Simulation summary

1. PdPo (No. 194): r2SCAN, for the best-conducting or the mean polarisation lowest plasmon energy (best-conducting or mean polarization) 10.62 eV
2. NaBaPt2P2 (No. 187), wavelength: 532, thickness: 10: PBEsol, for the best-conducting or the mean polarisation (remark: above a zero of ε1 at 1.25 eV that is too damped to count) lowest plasmon energy (best-conducting or mean polarization) 12.21 eV
3. LiSnSb (No. 216), wavelength: 300, thickness: 10: PBEsol, for the best-conducting or the mean polarisation lowest plasmon energy (best-conducting or mean polarization) 4.32 eV
4. BiThTe (No. 129): r2SCAN, for the best-conducting or the mean polarisation lowest plasmon energy (best-conducting or mean polarization) 15.86 eV
5. Sn3Bi2Sb6 (R-3m): r2SCAN+rVV10, for the best-conducting or the mean polarisation lowest plasmon energy (best-conducting or mean polarization) 14.94 eV
6. TaNbS6 (No. 6), wavelength: 633, thickness: 10: r2SCAN, for the best-conducting or the mean polarisation lowest plasmon energy (best-conducting or mean polarization) 2.20 eV
7. MgNiGe (Pnma): r2SCAN, for the best-conducting or the mean polarisation (remark: above a zero of ε1 at 2.54 eV that is too damped to count) lowest plasmon energy (best-conducting or mean polarization) 16.74 eV
8. CaYGa2Si2 (No. 187): r2SCAN, for the best-conducting or the mean polarisation (remark: above a zero of ε1 at 0.86 eV that is too damped to count) lowest plasmon energy (best-conducting or mean polarization) 14.53 eV
9. AgSn5Sb3P (R3m), wavelength: 633, thickness: 10: r2SCAN, for the best-conducting or the mean polarisation lowest plasmon energy (best-conducting or mean polarization) 14.73 eV
10. InNb6S8 (No. 147), wavelength: 633, thickness: 10: r2SCAN+rVV10, for the best-conducting or the mean polarisation lowest plasmon energy (best-conducting or mean polarization) 0.96 eV
11. KPt2Sn2 (No. 129): r2SCAN+rVV10, for the best-conducting or the mean polarisation (remark: above a zero of ε1 at 4.51 eV that is too damped to count) lowest plasmon energy (best-conducting or mean polarization) 11.93 eV
12. Ti2Nb3 (I4/mmm): r2SCAN, for the best-conducting or the mean polarisation lowest plasmon energy (best-conducting or mean polarization) 10.44 eV
13. thorium dicarbide (ThC2) (No. 152), wavelength: 633, thickness: 10: r2SCAN+rVV10, for the best-conducting or the mean polarisation (remark: above a zero of ε1 at 3.18 eV that is too damped to count) lowest plasmon energy (best-conducting or mean polarization) 16.19 eV
14. YCuGe2 (Cmcm), wavelength: 633, thickness: 10: r2SCAN, for the best-conducting or the mean polarisation lowest plasmon energy (best-conducting or mean polarization) 15.60 eV
15. WMoO4 (No. 4): r2SCAN, for the best-conducting or the mean polarisation lowest plasmon energy (best-conducting or mean polarization) 2.23 eV
16. SrZn2Ge2 (No. 139): r2SCAN, for the best-conducting or the mean polarisation lowest plasmon energy (best-conducting or mean polarization) 13.90 eV
17. SrTl2In2 (No. 139), wavelength: 300, thickness: 10: PBEsol, for the best-conducting or the mean polarisation lowest plasmon energy (best-conducting or mean polarization) 9.90 eV
18. BaPt2Al2 (P4/nmm): r2SCAN, for the best-conducting or the mean polarisation (remark: above a zero of ε1 at 3.11 eV that is too damped to count) lowest plasmon energy (best-conducting or mean polarization) 12.18 eV
19. InZrSe2 (No. 164): r2SCAN, for the best-conducting or the mean polarisation (remark: above a zero of ε1 at 1.32 eV that is too damped to count) lowest plasmon energy (best-conducting or mean polarization) 15.38 eV
20. YRhSi (Pnma): r2SCAN, for the best-conducting or the mean polarisation lowest plasmon energy (best-conducting or mean polarization) 16.37 eV
21. LiAcSb2Te (P4/nmm): r2SCAN+rVV10, for the best-conducting or the mean polarisation lowest plasmon energy (best-conducting or mean polarization) 14.57 eV
22. Rh4AgIn24Sn4 (No. 83), wavelength: 633, thickness: 10: r2SCAN, for the best-conducting or the mean polarisation lowest plasmon energy (best-conducting or mean polarization) 12.16 eV
23. LuScPd2 (No. 225), wavelength: 633, thickness: 10: PBEsol, for the best-conducting or the mean polarisation lowest plasmon energy (best-conducting or mean polarization) 11.41 eV
24. NaBaCu2As2 (P-3m1): r2SCAN+rVV10, for the best-conducting or the mean polarisation lowest plasmon energy (best-conducting or mean polarization) 12.46 eV
25. MgAlSi (Pnma): r2SCAN, for the best-conducting or the mean polarisation (remark: above a zero of ε1 at 1.96 eV that is too damped to count) lowest plasmon energy (best-conducting or mean polarization) 15.64 eV
26. Nb9C8 (P-31m), wavelength: 633, thickness: 10: PBEsol, for the best-conducting or the mean polarisation (remark: above a zero of ε1 at 2.76 eV that is too damped to count) lowest plasmon energy (best-conducting or mean polarization) 22.67 eV
27. Y2TlC (P63/mmc): r2SCAN+rVV10, for the best-conducting or the mean polarisation lowest plasmon energy (best-conducting or mean polarization) 12.66 eV
28. Sr2GaSi3 (P-6m2): r2SCAN, for the best-conducting or the mean polarisation lowest plasmon energy (best-conducting or mean polarization) 13.25 eV
29. YTe5 (No. 129): r2SCAN+rVV10, for the best-conducting or the mean polarisation lowest plasmon energy (best-conducting or mean polarization) 17.05 eV
30. PtAu2Al6 (No. 139): r2SCAN, for the best-conducting or the mean polarisation lowest plasmon energy (best-conducting or mean polarization) 2.58 eV
31. HfZr2B4Cl2 (P-3m1), wavelength: 633, thickness: 10: r2SCAN, for the best-conducting or the mean polarisation lowest plasmon energy (best-conducting or mean polarization) 22.52 eV
32. MgHf2N3 (No. 160), wavelength: 633, thickness: 10: PBEsol, for the best-conducting or the mean polarisation lowest plasmon energy (best-conducting or mean polarization) 1.53 eV, photon energy at which the imaginary part of the interband dielectric function reaches 1 (highest-conductivity polarization or polarization average) 1.40 eV